1. Na1 O6 Pa1 Sr1 Zr1 (space group P2_1, #4): r²SCAN electron self-trapping energy 0.96 eV, depth of the self-trapped electron's level 1.90 eV, self-trapping energy of an electron on a metal or metalloid 0.96 eV
2. α-Y2Si2O7: r²SCAN electron self-trapping energy 0.79 eV, depth of the self-trapped electron's level 3.12 eV, depth of the level of an electron self-trapped on Y 3.12 eV
3. dolomite-type BaSn(BO3)2: r²SCAN electron self-trapping energy 0.67 eV, depth of the self-trapped electron's level 2.50 eV, self-trapping energy of an electron on a metal or metalloid 0.67 eV
4. K2Mo2O7 (space group P-1): r²SCAN electron self-trapping energy 0.86 eV, depth of the self-trapped electron's level 2.01 eV, depth of the level of an electron self-trapped on Mo 2.01 eV
5. Ba2 Cd3 O5 (space group C2/m, #12): r²SCAN (remark: no self-trapped carrier was found) electron self-trapping energy 0.00 eV
6. Cu2 Mg1 O4 Ti1 (space group Pmn2_1, #31): r²SCAN (remark: no self-trapped carrier was found) electron self-trapping energy 0.00 eV
7. O16 Sn3 V4 (space group P-1, #2): r²SCAN electron self-trapping energy 0.45 eV, depth of the self-trapped electron's level 1.18 eV, depth of the level of an electron self-trapped on V 1.18 eV
8. Ba1 F6 Si1 (space group R-3m, #166): r²SCAN electron self-trapping energy 1.27 eV, depth of the self-trapped electron's level 5.43 eV, electron hopping barrier 1.27 eV